DFT (PBEsol) gives Cs2SrSnGeTe4 (Cm) a formation energy of -0.84 eV/atom.